formula & space group & system & method & remark & result \\
\hline
(Sr, W) co-doped monoclinic ZrO2 (P21/c) with 3.12% Sr and 3.12% W on the cation sites & - & zero external stress, random alloy modelled by one Zr30SrWO64 SQS & r²SCAN+rVV10 & - & average effective coordination number of O 3.3; average bond distance of O to its bonded neighbors 2.136 Å \\
α-quartz SiO2 & P3221 & Hf on Si's site next to interstitial H, net spin 1 μB at charge 0 and 0 μB at charge -1, in a metastable form at charge -1 & r²SCAN + one-dimensional multiphonon theory with HSE06 coupling & one charge is never the lowest (negative U); one vibration describes it poorly; such values missed their lab check badly, and real capture can be far faster & direct nonradiative multiphonon electron capture cross section at T = 300 K, initial charge state 0 4.7e-16 cm² \\
product complex of the gas-phase reaction Hf(N(CH3)2)4 + Si(OH)(NH2)3 → Hf(OSi(NH2)3)(N(CH3)2)3 + HN(CH3)2 & - & singlet; second reactant: a molecular model of a silanol on nitride; surface modeled: silicon nitride & ωB97X-D3(BJ) & - & d(Hf–N) for the bond broken by the reaction 2.48 Å; Mayer bond order of the reaction's scissile Hf–N bond 0.27; d(H–O) for the bond broken by the reaction 2.51 Å; Mayer bond order of the reaction's scissile H–O bond 0.00; separation of the hafnium and oxygen atoms between which the reaction forms a bond 2.10 Å; MBO(Hf–O) for the bond formed during the reaction 0.74 \\
reaction [TaO(OH)3(H2O)2] + C2H2O4 ⇌ [Ta(C2O4)(OH)3(H2O)] + 2 H2O in aqueous solution & - & ligand, in any protonation state: oxalate & r²SCAN-D4/SMD//B3LYP-D4 with 12 explicit outer waters & not checked against measurements, and ωB97M-V/SMD's mean absolute error on binding constants is 1.8 log units & log Keq at 25 °C 6.0 \\